Calculated properties

(10-10) Ni2Pd surface (#164), thickness t = 9.0 Å
functional: DFT-PBEsol
average DOS within approximately ±0.2 eV of the Fermi level: 1.664 states/eV per atom
spin polarization around the Fermi energy: -67.74 %
highest spin magnetic moment among all atomic sites: 0.839 Bohr magnetons

Y2MgSe3, (001)-oriented film, thickness t ≈ 9 Å (ordered-cell indices), Lu substitution at the outermost Y sites
functional: HISS
remark: doubtful: this k-mesh is coarse for a metal
work function: 2.0 eV

CuAu-type IrNb, Ag at the Nb position (AgNb), 1 out of 16
functional: optPBE-vdW
average DOS within approximately ±0.4 eV of the Fermi level: 0.852 states/eV per atom

BiAu3Pd12 (#123), Ag at the Pd position (AgPd) (site 3 of 5), 1 out of 24
functional: DFT-PBEsol
average DOS within approximately ±0.4 eV of the Fermi level: 1.035 states/eV per atom

Ba2Se3 (#109), As at the Se position (AsSe) (5-fold site), 1 out of 18
functional: r2SCAN+rVV10
calculated max. energy gap near EF: 0.411 eV
calculated energy of the lowest unoccupied state relative to the highest occupied state: 0.411 eV

vacancy-ordered double perovskite ZrRb2Cl6, neutral Rb-site vacancy (VRb), 36-atom simulation cell
functional: DFT-PBEsol
calculated max. energy gap near EF: 3.526 eV
calculated energy of the lowest unoccupied state relative to the highest occupied state: 0.000 eV

(100) PdIr2Si2 surface (#127), thickness t = 10.5 Å
functional: BLYP
remark: doubtful: it includes the strain energy of another functional's geometry
surface energy: 1.5 J m-2

(001) Au2Mg4Ca surface (#136), thickness t = 4.4 Å
functional: r2SCAN+SOC
average DOS within approximately ±0.2 eV of the Fermi level: 0.406 states/eV per atom

(100) Al2BaGe2 surface (#139), thickness t = 8.5 Å
functional: DFT-HSE06
work function: 3.8 eV

Pt6MnTi5 (#71)
functional: PBEsol+DMFT
largest long-lived d-shell local moment in the paramagnetic state: 3.453 Bohr magnetons
maximum instantaneous local moment of a d shell: 3.638 Bohr magnetons

ordered In0.375Ga0.625Se0.625S0.375 (#156)
functional: rVV10
calculated max. energy gap near EF: 0.307 eV
calculated energy of the lowest unoccupied state relative to the highest occupied state: 0.307 eV

ordered MgAs1.75P0.25 (#1)
functional: DFT-r2SCAN
average distance d_avg from As to the 2 nearest atoms: 2.409 Å

(100) FeTi4 surface (#87), thickness t = 14.1 Å
functional: DFT-r2SCAN
mean nearest-neighbor separation: 2.496 Å
slab thickness d between the centres of the outermost atoms: 13.17 Å
minimum distance between any two atoms: 2.391 Å

NbNiGe2 (#129)
functional: DFT-PBEsol
average DOS within approximately ±0.4 eV of the Fermi level: 0.604 states/eV per atom
spin polarization around the Fermi energy: -5.59 %
highest spin magnetic moment among all atomic sites: 0.202 Bohr magnetons

(110) SnRhZrLi surface (#216), thickness t = 6.8 Å
functional: PET-OMAD-S (machine-learned potential)
surface energy: 1.6 J m-2

Al7MgSr2 (#115), Ge at the Al position (GeAl) (site 3 of 5), 1 out of 28
functional: r2SCAN+rVV10
remark: doubtful: it includes the strain energy of another functional's geometry
substitutional energy: 0.0 eV

orthorhombic FeB4
functional: DFT (LDA)
average DOS within approximately ±0.4 eV of the Fermi level: 0.356 states/eV per atom

(110) PtCoW surface (#44), thickness t = 10.9 Å
functional: DFT-PBEsol
work function: 5.2 eV

In3Ga3AlSb7 (P1), neutral Al interstitial, 28-atom cell
functional: DFT-r2SCAN
maximum atomic displacement in the host lattice: 0.244 Å

U2SiGeO8 (I-4)
functional: MACE-MPA-0 (machine-learned potential)
V/N: 12 A^3/atom

AlKRbF5 (#47), neutral interstitial Rb (Rb_i), relative to the pure elements, supercell of 32 atoms
functional: DFT-r2SCAN
formation energy: 1.3 eV

(100) Sn2Cu3Pd4 surface (#12), thickness t = 8.0 Å
functional: mTASK
remark: doubtful
average DOS within approximately ±0.2 eV of the Fermi level: 0.338 states/eV per atom

SnIn2Pd4Ca (#166), Ge at the Sn position (GeSn), doped with 25% germanium
functional: DFT-HSE06
average DOS within approximately ±0.4 eV of the Fermi level: 0.284 states/eV per atom

Sn5AgSr2 (#107), neutral Sn-site vacancy (VSn) (8-fold site), 32-atom simulation cell
functional: MS-PBEl
average DOS within approximately ±0.4 eV of the Fermi level: 0.423 states/eV per atom

(10-10) Al3PdCo2Zr3 surface (#189), thickness t = 12.0 Å
functional: DFT-r2SCAN
work function: 3.8 eV

Zr2Ti2CrN5 (I4mm), (110) surface, 8.7 Å film
functional: MS-B86bl
remark: not the ground state
work function: 2.3 eV

NbSiSe (P4/nmm)
functional: rVV10
single-crystal elastic constant C33: 55.98 GPa
single-crystal elastic constant C44: 11.46 GPa
VRH Poisson's ratio: 0.265

InGaAl3P5 (Imm2), (100) surface, 7.8 Å film
functional: DFT-r2SCAN
surface energy: 0.9 J m-2

Mn2InBiO6 (#146), Sb at the Bi position (SbBi), 1 out of 4
functional: r2SCAN+rVV10
calculated max. energy gap near EF: 0.375 eV
calculated energy of the lowest unoccupied state relative to the highest occupied state: 0.375 eV

Y3Rh2AuIn3 (P-62m)
functional: DFT-HSE06
remark: doubtful: it includes the strain energy of another functional's geometry
formation energy from the elements: -0.9 eV per atom

ZrV2 (P63/mmc), (10-10) surface, 4.5 Å film
functional: vdW-DF2
work function: 3.0 eV

Sn2AgAs3 (#9), In at the Sn position (InSn) (site 2 of 2), 1 out of 12
functional: r2SCAN+rVV10
remark: doubtful: it includes the strain energy of another functional's geometry
substitutional energy: -0.2 eV